Calculated properties

compound & space group & system & theory & remark & result \\
\hline
AlBP2 & #164 & - & PBE+D3(BJ) & - & heat of formation 0.1 eV per atom \\
Ga4Al2P3Sb3 & P-4m2 & -2.4% uniaxial strain along [110] & PW91 & doubtful: the gap is so narrow that the bands may be inverted & mh* (harmonic average over directions) 0.085 mₑ \\